Simulation summary

K2MoO3(SeO3) [P21/c] by r2SCAN shifted to the HSE06 gap → onset of direct absorption at 1 per μm 4.84 eV, computed onset above band gap 0.06 eV, onset of direct absorption at 10 per μm 5.35 eV, direct absorption at 589 nm 0.00 per μm, efficiency of an ideal solar cell 0.5 μm thick by direct absorption 0.0 %
CaInGaF6 [P312] by r2SCAN shifted to the HSE06 gap → onset of direct absorption at 1 per μm 5.06 eV, computed onset above band gap 0.21 eV, onset of direct absorption at 10 per μm 5.14 eV, direct absorption at 589 nm 0.00 per μm, efficiency of an ideal solar cell 0.5 μm thick by direct absorption 0.0 %
DyAl3(BO3)4 [No. 155] by r2SCAN shifted to the HSE06 gap (remark: 4f levels left out) → onset of direct absorption at 1 per μm 7.55 eV, computed onset above band gap 0.07 eV, onset of direct absorption at 10 per μm 8.21 eV, direct absorption at 589 nm 0.00 per μm, efficiency of an ideal solar cell 0.5 μm thick by direct absorption 0.0 %
C17H15N2O3P [No. 2] by r2SCAN+rVV10 shifted to the HSE06 gap → onset of direct absorption at 1 per μm 4.37 eV, computed onset above band gap 0.03 eV, onset of direct absorption at 10 per μm 4.59 eV, direct absorption at 589 nm 0.00 per μm, efficiency of an ideal solar cell 0.5 μm thick by direct absorption 0.0 %